DFT results

crystal, system, theory, remark, IIR per cell (E ⊥ surface) [km/mol]
OH-terminated α-cristobalite SiO2(101) with 4.9 single Si-OH groups per nm², "band of the O-H stretch of OH bonded to Hf and Si (one mode per cell) at the reacting site after the step O-HfCl3* + O → O-HfOCl2* + Cl (earlier: HfCl4 binds at O-H and loses Cl as HCl), simulation cell of 1.6 nm²", rev-vdW-DF2, not checked against measurements; the product may have lower forms, 5.3
β-Si3N4(0001) covered with NH2 (6.0 nm⁻²) and NH (6.0 nm⁻²), "band of the symmetric C-H stretch of CH3 bonded to O (2 modes per cell) at the reacting site after the step N-H* + SiPh(OMe)3 → N-SiPh(OMe)2* + MeOH, simulation cell of 1.5 nm²", r²SCAN+rVV10, not checked against measurements; the product may have lower forms, 34
otherwise H-passivated (110) surface of Si, "band of the bend of SiH bonded to Ge and two Si (mixed with the wag of PH2 bonded to Ge; 3 modes per cell) at the reacting site after the step PH3(g) → PH2* + H* (at two bonded surface atoms (bare Ge and bare Ge)), simulation cell of 1.3 nm²", rev-vdW-DF2, not checked against measurements; the product may have lower forms, 5.0
bare Ru(0001), "band of the antisymmetric C-H stretch of CH3 bonded to Si (2 modes per cell) at the reacting site before the step SiMe3* → SiMe2* + Me* (earlier: SiMe3(NMe2) dissociates at its bond to NMe2), 1.0 nm² cell", rev-vdW-DF2, not checked against measurements, 3.3
clean Mo(110), "band of the skeletal bend at CH bonded to two C and two Mo (mixed with the skeletal bend at CH bonded to two C and Mo; the lower in wavenumber of 2 such; one mode per cell) at the reacting site after the step C5H5* → C5H4* + H* (earlier: Cp is adsorbed alone), simulation cell of 1.1 nm²", DFT-PBEsol, not checked against measurements; the product may have lower forms, 0.0